First-principles data

5-atom Ag nucleus on a Ta(110) substrate, lowest flat-lying form by r2SCAN+rVV10 -> shortest Ag-Ag distance within the cluster 2.87 Å, shortest distance to a surface Ta atom 2.76 Å, net Bader charge on the cluster -2.01 e, net Hirshfeld spin moment on the cluster 0.0 μB, adhesion energy against the free cluster frozen in this shape (positive if bound) 12.81 eV
a 5-atom Ag cluster on graphene, lowest flat-lying form by r2SCAN+rVV10 (remark: the program warned about an electronic state) -> shortest Ag-Ag distance within the cluster 2.66 Å, shortest distance to a surface C atom 3.24 Å, net Bader charge on the cluster 0.08 e, net Hirshfeld spin moment on the cluster 0.8 μB, adhesion energy against the free cluster frozen in this shape (positive if bound) 0.92 eV
a 3-atom Ag cluster on bare WC(0001), ending in W, lowest heaped or upright form by r2SCAN+rVV10 -> shortest Ag-Ag distance within the cluster 2.67 Å, shortest distance to a surface W atom 2.74 Å, net Bader charge on the cluster -0.49 e, net Hirshfeld spin moment on the cluster 0.0 μB, adhesion energy against the free cluster frozen in this shape (positive if bound) 5.40 eV
2-atom Ag nucleus on an Ir(111) substrate, lowest flat-lying form by r2SCAN+rVV10 -> shortest Ag-Ag distance within the cluster 2.82 Å, shortest distance to a surface Ir atom 2.73 Å, net Bader charge on the cluster 0.37 e, net Hirshfeld spin moment on the cluster 0.0 μB, adhesion energy against the free cluster frozen in this shape (positive if bound) 4.45 eV
cluster of 3 Ag atoms on TiN(111) where the next N layer is replaced in full by NH, lowest heaped or upright form by r2SCAN+rVV10 (remark: an idealized termination) -> shortest Ag-Ag distance within the cluster 2.62 Å, shortest distance to a surface N atom 2.23 Å, net Bader charge on the cluster 0.45 e, net Hirshfeld spin moment on the cluster 0.0 μB, adhesion energy against the free cluster frozen in this shape (positive if bound) 1.77 eV
4-atom Ag nucleus on a Cu(111) substrate, lowest heaped or upright form by r2SCAN+rVV10 -> shortest Ag-Ag distance within the cluster 2.73 Å, shortest distance to a surface Cu atom 2.57 Å, net Bader charge on the cluster 0.03 e, net Hirshfeld spin moment on the cluster 0.0 μB, adhesion energy against the free cluster frozen in this shape (positive if bound) 6.59 eV
a 4-atom Ag cluster on monolayer 1T-HfS2, lowest flat-lying form by r2SCAN+rVV10 -> shortest Ag-Ag distance within the cluster 2.66 Å, shortest distance to a surface S atom 2.49 Å, net Bader charge on the cluster 0.77 e, net Hirshfeld spin moment on the cluster 0.2 μB, adhesion energy against the free cluster frozen in this shape (positive if bound) 2.13 eV
4-atom silver cluster supported on hydroxylated α-Al2O3(0001) bearing 15.3 bridging OH per square nanometre, lowest heaped or upright form by r2SCAN+rVV10 -> shortest Ag-Ag distance within the cluster 2.57 Å, shortest distance to a surface O atom 2.21 Å, net Bader charge on the cluster 0.01 e, net Hirshfeld spin moment on the cluster 0.0 μB, adhesion energy against the free cluster frozen in this shape (positive if bound) 1.66 eV
Ag 6-atom cluster on dimerized Si(100)-(2×1) carrying a single H on every dimer atom, lowest flat-lying form by r2SCAN+rVV10 (remark: the flat form isn't level) -> shortest Ag-Ag distance within the cluster 2.60 Å, shortest distance to a surface H atom 1.92 Å, net Bader charge on the cluster -0.03 e, net Hirshfeld spin moment on the cluster 0.0 μB, adhesion energy against the free cluster frozen in this shape (positive if bound) 3.58 eV
4-atom Ag nucleus on a W(110) substrate, lowest flat-lying form by r2SCAN+rVV10 -> shortest Ag-Ag distance within the cluster 2.89 Å, shortest distance to a surface W atom 2.70 Å, net Bader charge on the cluster -0.76 e, net Hirshfeld spin moment on the cluster 0.0 μB, adhesion energy against the free cluster frozen in this shape (positive if bound) 8.63 eV
a 6-atom Ag cluster on monolayer WSe2, lowest heaped or upright form by r2SCAN+rVV10 -> shortest Ag-Ag distance within the cluster 2.69 Å, shortest distance to a surface Se atom 2.73 Å, net Bader charge on the cluster 0.25 e, net Hirshfeld spin moment on the cluster 0.0 μB, adhesion energy against the free cluster frozen in this shape (positive if bound) 2.25 eV
a 4-atom Ag cluster on bare GaAs(110), lowest flat-lying form by r2SCAN+rVV10 (remark: the flat form isn't level) -> shortest Ag-Ag distance within the cluster 2.69 Å, shortest distance to a surface Ga atom 2.55 Å, net Bader charge on the cluster 0.20 e, net Hirshfeld spin moment on the cluster 0.0 μB, adhesion energy against the free cluster frozen in this shape (positive if bound) 4.99 eV
supported Ag_4 cluster on bare InP(110), lowest flat-lying form by r2SCAN+rVV10 (remark: the flat form isn't level) -> shortest Ag-Ag distance within the cluster 2.65 Å, shortest distance to a surface P atom 2.46 Å, net Bader charge on the cluster 0.16 e, net Hirshfeld spin moment on the cluster 0.0 μB, adhesion energy against the free cluster frozen in this shape (positive if bound) 5.36 eV